Computed values

cubic PbHfO<sub>3</sub>(100) slab
functional: band alignment in G0W0 (on r2SCAN's bands)
remark: from the mean of two faces 1.1 eV apart; a learned potential puts a cut that couldn't be used 0.21 J/m² lower; the crystal distorts in a learned potential
ionisation energy by G0W0 at the most stable face: 6.33 eV
electron affinity by G0W0: 2.60 eV

AlSiP<sub>3</sub>(001) slab [Pnma]
functional: band alignment in G0W0 (on r2SCAN's bands)
ionisation energy by G0W0 at the most stable face: 5.76 eV
electron affinity by G0W0 at the most stable face: 4.80 eV

BiGa<sub>2</sub>S<sub>4</sub>(100) slab [P4/nnc]
functional: band alignment in G0W0 (on r2SCAN's bands)
ionisation energy by G0W0 at the most stable face: 7.55 eV
electron affinity by G0W0: 3.89 eV

Al<sub>7</sub>BN<sub>8</sub>(001) slab [Cm]
functional: band alignment in G0W0 (on r2SCAN's bands)
remark: from the mean of two faces 0.7 eV apart
ionisation energy by G0W0 at the most stable face: 7.50 eV
electron affinity by G0W0: 1.66 eV

IrF<sub>3</sub>(01-12) slab [R-3c]
functional: band alignment in G0W0 (on r2SCAN's bands)
remark: about 0.4 eV less on a face of like energy
ionisation energy by G0W0 at the most stable face: 8.71 eV
electron affinity by G0W0: 5.20 eV

Mg<sub>2</sub>Al<sub>2</sub>S<sub>5</sub>(0001) slab [P-3m1]
functional: band alignment in G0W0 (on r2SCAN's bands)
ionisation energy by G0W0 at the most stable face: 6.74 eV
electron affinity by G0W0: 2.90 eV

Bi<sub>3</sub>InO<sub>6</sub>(130) slab [Cmc2<sub>1</sub>]
functional: band alignment in G0W0 (on r2SCAN's bands)
remark: about 0.8 eV more on a face of like energy
ionisation energy by G0W0 at the most stable face: 6.29 eV
electron affinity by G0W0: 2.97 eV

LuAlO<sub>3</sub>(100) slab [Pnma]
functional: band alignment in G0W0 (on r2SCAN's bands)
remark: about 0.6 eV less on a face of like energy
ionisation energy by G0W0 at the most stable face: 8.68 eV
electron affinity by G0W0 at the most stable face: -0.13 eV

CsK<sub>2</sub>Sc(PO<sub>4</sub>)<sub>2</sub>(0001) slab [P-3m1]
functional: band alignment in G0W0 (on r2SCAN's bands)
ionisation energy by G0W0 at the most stable face: 7.25 eV
electron affinity by G0W0 at the most stable face: -0.66 eV

AlAsO<sub>3</sub>(0001) slab [R-3]
functional: band alignment in G0W0 (on r2SCAN's bands)
ionisation energy by G0W0 at the most stable face: 7.60 eV
electron affinity by G0W0: 1.14 eV

sanbornite (BaSi<sub>2</sub>O<sub>5</sub>), (100) surface plane
functional: band alignment in G0W0 (on r2SCAN's bands)
ionisation energy by G0W0 at the most stable face: 7.15 eV
electron affinity by G0W0 at the most stable face: -0.91 eV

Cs<sub>2</sub>S<sub>2</sub>O<sub>6</sub>(10-10) slab [P6<sub>3</sub>mc]
functional: band alignment in G0W0 (on r2SCAN's bands)
remark: about 1.2 eV more on a face of like energy
ionisation energy by G0W0 at the most stable face: 7.62 eV
electron affinity by G0W0 at the most stable face: -1.12 eV